Computed values

With ωB97X-D3(BJ), we obtain for gaseous TaMe4⁺ (singlet, cation of: tetramethyltantalum) a Hirshfeld charge on the Ta atom of 0.92 e and a Hirshfeld charge on each methyl ligand of 0.02 e.
With ωB97X-D3(BJ), we obtain for gaseous TaO(OH)⁺ (doublet, cation of: hydroxooxotantalum) a Hirshfeld charge on the Ta atom of 1.25 e, a Hirshfeld charge on the lone O on the central Ta of -0.27 e, a Hirshfeld charge on the hydroxo ligand of 0.02 e, a Hirshfeld spin population on the Ta atom of 1.01, a Hirshfeld spin population on the lone O on the central Ta of -0.01 and a Hirshfeld spin population on the hydroxo ligand of 0.00.
With ωB97X-D3(BJ), we obtain for gaseous TaI3 (name: tantalum triiodide) (remark: a ground state's spin is unsure) a Hirshfeld charge on the Ta atom of 0.28 e, a least positive Hirshfeld charge on one I atom of -0.11 e, a most positive Hirshfeld charge on one I atom of -0.06 e, a Hirshfeld spin population on the Ta atom of 1.80, a lowest Hirshfeld spin population on one I atom of 0.01 and a highest Hirshfeld spin population on one I atom of 0.09.
Calculations on gaseous TaCpCl4 (name: tetrachloro(cyclopentadienyl)tantalum) with ωB97X-D3(BJ) yield a Hirshfeld charge on the Ta atom of 0.56 e, a Hirshfeld charge on the cyclopentadienyl ligand of 0.23 e and a Hirshfeld charge on each Cl atom of -0.20 e.
With ωB97X-D3(BJ), we obtain for gaseous TaF3(NH2)⁺ (singlet, cation of: amidotrifluorotantalum) a Hirshfeld charge on the Ta atom of 1.25 e, a Hirshfeld charge on each F atom of -0.12 e and a Hirshfeld charge on the amido ligand of 0.13 e.
Calculations on gaseous TaMe⁺ (quartet, cation of: methyltantalum) with ωB97X-D3(BJ) yield a Hirshfeld charge on the Ta atom of 0.95 e, a Hirshfeld charge on the methyl ligand of 0.05 e, a Hirshfeld spin population on the Ta atom of 2.94 and a Hirshfeld spin population on the methyl ligand of 0.07.
Calculations on gaseous TaF3⁺ (doublet, cation of: tantalum trifluoride) with ωB97X-D3(BJ) yield a Hirshfeld charge on the Ta atom of 1.33 e, a Hirshfeld charge on each F atom of -0.11 e, a Hirshfeld spin population on the Ta atom of 0.98 and a Hirshfeld spin population on each F atom of 0.01.
Calculations on gaseous TaCl⁺ (quartet, cation of: tantalum monochloride) with ωB97X-D3(BJ) yield a Hirshfeld charge on the Ta atom of 0.94 e, a Hirshfeld charge on the Cl atom of 0.06 e, a Hirshfeld spin population on the Ta atom of 2.97 and a Hirshfeld spin population on the Cl atom of 0.03.
Calculations on gaseous TaHF⁺ (triplet, cation of: fluorohydridotantalum) with ωB97X-D3(BJ) yield a Hirshfeld charge on the Ta atom of 1.14 e, a Hirshfeld charge on the H atom of -0.05 e, a Hirshfeld charge on the F atom of -0.09 e, a Hirshfeld spin population on the Ta atom of 1.98, a Hirshfeld spin population on the H atom of 0.01 and a Hirshfeld spin population on the F atom of 0.01.
Calculations on gaseous TaCl3⁻ (quartet, anion of: tantalum trichloride) with ωB97X-D3(BJ) (remark: a ground state's spin is unsure) yield a Hirshfeld charge on the Ta atom of 0.07 e, a Hirshfeld charge on each Cl atom of -0.36 e, a Hirshfeld spin population on the Ta atom of 2.66 and a Hirshfeld spin population on each Cl atom of 0.11.
Calculations on gaseous TaH2Cl (name: chlorodihydridotantalum) with ωB97X-D3(BJ) yield a Hirshfeld charge on the Ta atom of 0.47 e, a Hirshfeld charge on each H atom of -0.16 e, a Hirshfeld charge on the Cl atom of -0.15 e, a Hirshfeld spin population on the Ta atom of 1.93, a Hirshfeld spin population on each H atom of 0.02 and a Hirshfeld spin population on the Cl atom of 0.02.
With ωB97X-D3(BJ), we obtain for gaseous TaCl2(NH2)⁻ (doublet, anion of: amidodichlorotantalum) (remark: a ground state's spin is unsure) a Hirshfeld charge on the Ta atom of -0.08 e, a Hirshfeld charge on each Cl atom of -0.33 e, a Hirshfeld charge on the amido ligand of -0.26 e, a Hirshfeld spin population on the Ta atom of 0.90, a Hirshfeld spin population on each Cl atom of 0.02 and a Hirshfeld spin population on the amido ligand of 0.06.
Calculations on gaseous TaCl2(NMe2)⁻ (doublet, anion of: dichloro(dimethylamido)tantalum) with ωB97X-D3(BJ) (remark: a ground state's spin is unsure) yield a Hirshfeld charge on the Ta atom of -0.01 e, a Hirshfeld charge on each Cl atom of -0.33 e, a Hirshfeld charge on the dimethylamido ligand of -0.33 e, a Hirshfeld spin population on the Ta atom of 0.90, a Hirshfeld spin population on each Cl atom of 0.01 and a Hirshfeld spin population on the dimethylamido ligand of 0.07.
Calculations on gaseous Ta(SH)⁻ (quartet, anion of: (sulfanyl)tantalum) with ωB97X-D3(BJ) yield a Hirshfeld charge on the Ta atom of -0.62 e, a Hirshfeld charge on the sulfanyl ligand of -0.38 e, a Hirshfeld spin population on the Ta atom of 2.90 and a Hirshfeld spin population on the sulfanyl ligand of 0.10.
With ωB97X-D3(BJ), we obtain for gaseous TaF5(NH3) (name: amminepentafluorotantalum) a Hirshfeld charge on the Ta atom of 0.87 e, a least positive Hirshfeld charge on one F atom of -0.24 e, a most positive Hirshfeld charge on one F atom of -0.20 e and a Hirshfeld charge on the ammine ligand of 0.31 e.
With ωB97X-D3(BJ), we obtain for gaseous TaCl4(OH)⁻ (doublet, anion of: tetrachloro(hydroxo)tantalum) a Hirshfeld charge on the Ta atom of 0.46 e, a least positive Hirshfeld charge on one Cl atom of -0.37 e, a most positive Hirshfeld charge on one Cl atom of -0.28 e, a Hirshfeld charge on the hydroxo ligand of -0.19 e, a Hirshfeld spin population on the Ta atom of 0.78 and a lowest Hirshfeld spin population on one Cl atom of 0.05.
Calculations on gaseous Ta(O)Me2⁺ (singlet, cation of: dimethyloxotantalum) with ωB97X-D3(BJ) yield a Hirshfeld charge on the Ta atom of 1.16 e, a Hirshfeld charge on the O atom of -0.27 e and a Hirshfeld charge on each methyl ligand of 0.05 e.
Calculations on gaseous TaO(NH2)2⁻ (singlet, anion of: diamidooxotantalum) with ωB97X-D3(BJ) yield a Hirshfeld charge on the Ta atom of 0.06 e, a Hirshfeld charge on the O atom of -0.51 e and a Hirshfeld charge on each amido ligand of -0.27 e.
With ωB97X-D3(BJ), we obtain for gaseous Ta(O)Me2 (name: dimethyloxotantalum) a Hirshfeld charge on the Ta atom of 0.69 e, a Hirshfeld charge on the O atom of -0.40 e, a Hirshfeld charge on each methyl ligand of -0.15 e, a Hirshfeld spin population on the Ta atom of 0.95, a Hirshfeld spin population on the O atom of -0.01 and a Hirshfeld spin population on each methyl ligand of 0.03.
Calculations on gaseous TaBr4⁺ (singlet, cation of: tantalum tetrabromide) with ωB97X-D3(BJ) yield a Hirshfeld charge on the Ta atom of 0.58 e and a Hirshfeld charge on each Br atom of 0.10 e.
Calculations on gaseous TaCl4(NHMe)⁻ (doublet, anion of: tetrachloro(methylamido)tantalum) with ωB97X-D3(BJ) yield a Hirshfeld charge on the Ta atom of 0.44 e, a least positive Hirshfeld charge on one Cl atom of -0.35 e, a most positive Hirshfeld charge on one Cl atom of -0.28 e, a Hirshfeld charge on the methylamido ligand of -0.21 e, a Hirshfeld spin population on the Ta atom of 0.79 and a lowest Hirshfeld spin population on one Cl atom of 0.01.
Calculations on gaseous Ta(OH)3 (name: trihydroxotantalum) with ωB97X-D3(BJ) yield a Hirshfeld charge on the Ta atom of 0.42 e and a Hirshfeld charge on each hydroxo ligand of -0.14 e.
Calculations on gaseous Ta(NEtMe)⁻ (quartet, anion of: (ethylmethylamido)tantalum) with ωB97X-D3(BJ) yield a Hirshfeld charge on the Ta atom of -0.62 e, a Hirshfeld charge on the ethylmethylamido ligand of -0.38 e, a Hirshfeld spin population on the Ta atom of 2.90 and a Hirshfeld spin population on the ethylmethylamido ligand of 0.10.
With ωB97X-D3(BJ), we obtain for gaseous TaF5(SMe2)⁺ (doublet, in loosely held pieces, cation of: (dimethyl sulfide)pentafluorotantalum) a Hirshfeld charge on the Ta atom of 1.07 e, a least positive Hirshfeld charge on one F atom of -0.25 e, a most positive Hirshfeld charge on one F atom of -0.17 e, a Hirshfeld spin population on the Ta atom of 0.00, a lowest Hirshfeld spin population on one F atom of 0.00 and a highest Hirshfeld spin population on one F atom of 0.03.
Calculations on gaseous TaMeCl (name: chloro(methyl)tantalum) with ωB97X-D3(BJ) (remark: a ground state's spin is unsure) yield a Hirshfeld charge on the Ta atom of 0.38 e, a Hirshfeld charge on the methyl ligand of -0.17 e, a Hirshfeld charge on the Cl atom of -0.21 e, a Hirshfeld spin population on the Ta atom of 2.88, a Hirshfeld spin population on the methyl ligand of 0.07 and a Hirshfeld spin population on the Cl atom of 0.05.
Calculations on gaseous TaF2Cl2⁺ (singlet, cation of: dichlorodifluorotantalum) with ωB97X-D3(BJ) yield a Hirshfeld charge on the Ta atom of 1.05 e, a Hirshfeld charge on each F atom of -0.11 e and a Hirshfeld charge on each Cl atom of 0.08 e.
Calculations on gaseous Ta(SH)5 (name: pentakis(sulfanyl)tantalum) with ωB97X-D3(BJ) yield a Hirshfeld charge on the Ta atom of 0.45 e, a least positive Hirshfeld charge on one sulfanyl ligand of -0.10 e and a most positive Hirshfeld charge on one sulfanyl ligand of -0.07 e.
With ωB97X-D3(BJ), we obtain for gaseous TaCl4Br⁻ (doublet, anion of: bromotetrachlorotantalum) a Hirshfeld charge on the Ta atom of 0.39 e, a least positive Hirshfeld charge on one Cl atom of -0.34 e, a most positive Hirshfeld charge on one Cl atom of -0.23 e, a Hirshfeld charge on the Br atom of -0.26 e, a Hirshfeld spin population on the Ta atom of 0.78 and a lowest Hirshfeld spin population on one Cl atom of 0.01.
Calculations on gaseous TaCl5(NMe3)⁺ (doublet, in loosely held pieces, cation of: pentachloro(trimethylamine)tantalum) with ωB97X-D3(BJ) yield a Hirshfeld charge on the Ta atom of 0.62 e, a least positive Hirshfeld charge on one Cl atom of -0.20 e, a most positive Hirshfeld charge on one Cl atom of -0.05 e, a Hirshfeld spin population on the Ta atom of 0.00 and a Hirshfeld spin population on each Cl atom of 0.00.
Calculations on gaseous Ta(SH)5⁺ (doublet, cation of: pentakis(sulfanyl)tantalum) with ωB97X-D3(BJ) yield a Hirshfeld charge on the Ta atom of 0.49 e, a least positive Hirshfeld charge on one sulfanyl ligand of 0.07 e, a most positive Hirshfeld charge on one sulfanyl ligand of 0.18 e, a Hirshfeld spin population on the Ta atom of 0.03, a lowest Hirshfeld spin population on one sulfanyl ligand of 0.00 and a highest Hirshfeld spin population on one sulfanyl ligand of 0.55.
With ωB97X-D3(BJ), we obtain for gaseous Ta(OEt)5⁻ (doublet, anion of: pentaethoxotantalum) (remark: the ion is at best metastable) a Hirshfeld charge on the Ta atom of 0.69 e, a least positive Hirshfeld charge on one ethoxo ligand of -0.38 e, a most positive Hirshfeld charge on one ethoxo ligand of -0.29 e, a Hirshfeld spin population on the Ta atom of 0.78, a lowest Hirshfeld spin population on one ethoxo ligand of 0.01 and a highest Hirshfeld spin population on one ethoxo ligand of 0.06.
With ωB97X-D3(BJ), we obtain for gaseous TaCl4(dmae) (name: tetrachloro(2-dimethylaminoethoxo)tantalum) a Hirshfeld charge on the Ta atom of 0.61 e, a least positive Hirshfeld charge on one Cl atom of -0.20 e, a most positive Hirshfeld charge on one Cl atom of -0.13 e and a Hirshfeld charge on the 2-dimethylaminoethoxo ligand of 0.12 e.